First-principles data

When the reaction Ni* + CH3COOH(g) → Ni(CH3COO)* + H* (on O) at a top Ni atom (originally bonded to 5 O) on bare (100) facet of NiO (surface area of 1.38 nm² per cell) is calculated with RPBE//r2SCAN+rVV10 (remark: not checked against measurements), the energy change on ligand uptake is -0.47 eV. We ran HSE06-D3(BJ)//r2SCAN+rVV10 on the reaction Li* + F* + Hacac(g) → Li(acac)* + HF(g) at a top Li atom (originally bonded to 5 F) on LiF(100) surface (surface area of 1.18 nm² per cell) (remark: not checked against measurements) and found that its energy change on ligand uptake is 0.81 eV. When the reaction AlCl* + F* + SiCl4(g) → AlCl2* + SiFCl3(g) at a top Al atom (originally bonded to 5 F) on AlF₃ in the amorphous phase (surface area of 1.39 nm² per cell) is calculated with ωB97M-V//r2SCAN+rVV10 (remark: not checked against measurements; one site of one small amorphous model), the energy change on ligand uptake is -0.08 eV. We ran r2SCAN+rVV10 on the reaction Y(CH3)2* + F* + CH4(g) → Y(CH3)3* + HF(g) at a top Y atom (originally bonded to 8 F) on YF₃(010) surface (surface area of 1.66 nm² per cell) (remark: not checked against measurements) and found that its energy change on ligand uptake is 3.83 eV. We ran r2SCAN+rVV10 on the reaction Zn(acac)* + F* + Hacac(g) → Zn(acac)2* + HF(g) at a top Zn atom (originally bonded to 4 F and 1 O) on fluorinated wurtzite ZnO(10-10), with 11.9 F per nm² (1.34 nm² cell) (remark: not checked against measurements; crowded by its periodic images; the surface is metastable, as it has a lower form) and found that its energy change on ligand uptake is -0.60 eV. When the reaction Hf(py)* + pyridine(g) → Hf(py)2* (py = pyridine) at a top Hf atom (originally bonded to 6 F) on HfF₄(100) surface (surface area of 1.52 nm² per cell) is calculated with rev-vdW-DF2//r2SCAN+rVV10 (remark: not checked against measurements; a state may be metastable), the energy change on ligand uptake is -0.88 eV. When the reaction Hf* + PMe3(g) → Hf(PMe3)* at a top Hf atom (originally bonded to 6 F) on amorphous HfF4 (1.39 nm² cell) is calculated with RPBE//r2SCAN+rVV10 (remark: not checked against measurements; one site of one small amorphous model), the energy change on ligand uptake is -0.65 eV. When the reaction Zn* + Cl* + H(Me2amd)(g) → Zn(Me2amd)* + HCl(g) (Me2amd = N,N'-dimethylacetamidinate) at a top Zn atom (originally bonded to 4 Cl) on (100)-oriented δ-ZnCl₂ surface (surface area of 1.82 nm² per cell) is calculated with rev-vdW-DF2//r2SCAN+rVV10 (remark: not checked against measurements), the energy change on ligand uptake is 0.27 eV. When the reaction AlCl2* + F* + HCl(g) → AlCl3* + HF(g) at a top Al atom (originally bonded to 3 F and 3 O) on fluorinated α-Al₂O₃(0001) with 10.2 F/nm² (surface: rebuilt, cell area: 1.37 nm²) is calculated with RPBE//r2SCAN+rVV10 (remark: not checked against measurements; a state may be metastable; the starting site has a lower form; the surface has many rebuilt forms, and lower ones may exist), the energy change on ligand uptake is 0.58 eV. When the reaction Ga(CH3)* + F* + Al(CH3)3(g) → Ga(CH3)2* + AlF(CH3)2(g) at a top Ga atom (originally bonded to 6 F) on GaF₃ (011̄2) facet at its site of sixfold coordination (surface area of 2.01 nm² per cell) is calculated with r2SCAN+rVV10 (remark: not checked against measurements; a state may be metastable), the energy change on ligand uptake is -0.26 eV. When the reaction Y* + Hhfac(g) → Y(hfac)* + H* (on O) at a top Y atom (originally bonded to 5 O) on clean bixbyite Y₂O₃(111) (surface area of 1.94 nm² per cell) is calculated with r2SCAN+rVV10 (remark: not checked against measurements; a state may be metastable), the energy change on ligand uptake is -3.72 eV. We ran rev-vdW-DF2//r2SCAN+rVV10 on the reaction Hf(tfac)3* + Htfac(g) → Hf(tfac)4* + H* (on O) (tfac = trifluoroacetylacetonate) at a top Hf atom (originally bonded to 5 O) on clean amorphous HfO₂ surface (surface area of 1.19 nm² per cell) (remark: not checked against measurements; a state may be metastable; crowded by its periodic images; one patch of a glass that a learned potential made) and found that its energy change on ligand uptake is -0.45 eV.